| compound | system | theory | remark | intensity-weighted band center in the harmonic approximation [cm^-1] |
|---|---|---|---|---|
| Si(100)-(2×1), with one H on each dimer atom | band of the C-C stretch of CH bonded to two C and Ru (the higher in wavenumber of 2 such; 2 modes per cell) at the reacting site after the step Si-H* + RuCp2 → Si-Ru(C5H5)* + CpH, 1.2 nm² cell | rev-vdW-DF2 | the product may have lower forms | 1337 |
| (101) surface of α-cristobalite SiO₂ with 4.9 NH₂ groups per nm² | band of the scissor of NH2 bonded to Hf and Si (mixed with the scissor of NH2 bonded to Si; 2 modes per cell) at the reacting site after the step N-H* + HfCl4 → N-HfCl3* + HCl, 1.6 nm² cell | HSE06-D3(BJ) | such values missed their lab check in r2SCAN+rVV10; one of several forms of this termination; the product may have lower forms | 1573 |